{"compound": "(2×1) Si0.5Ge0.5(100) with one hydrogen atom chemisorbed on each atom of the surface dimers", "system": "etch step H2O2(g) → H2O (near the surface, with no covalent bond to it) + O (on a further Si and a further Si), with the surface's Si-Si parted (the first reaction of H2O2 near the Si-Ge back bond of (*Ge)2(*GeH)SiH), near the site: one Ge that starts bonded to Si at 2.39, Si at 2.40, Si at 2.44 and Ge at 2.45 Å, 1.22 nm² cell", "method": "HSE06-D3(BJ)//r2SCAN+rVV10", "remark": "r2SCAN+rVV10 missed its lab check on barriers; another bond may react more easily; one random arrangement of the alloy", "activation energy E_a with respect to the adsorbed reactant state [eV]": 1.13, "ΔE_TS vs. isolated reactants [eV]": 0.85, "reverse barrier [eV]": 5.69, "overall activation barrier ΔE‡ (largest uphill difference between any state and a subsequent one) [eV]": 1.13}